crystal	symmetry	system	functional	E<sub>surf</sub> [J m⁻²]
(210) cubic BaPbAlTaO<sub>6</sub> surface	F-43m	-	r2SCAN meta-GGA	1.18
KScSeS	R3m	(10-14) surface	r2SCAN+rVV10	0.47
(210) tetragonal Li<sub>2</sub>S surface	P4<sub>2</sub>/mnm	-	r2SCAN meta-GGA	0.40
(310) orthorhombic LaBiAl<sub>2</sub>O<sub>6</sub> surface	Cmc2<sub>1</sub>	-	r2SCAN meta-GGA	1.31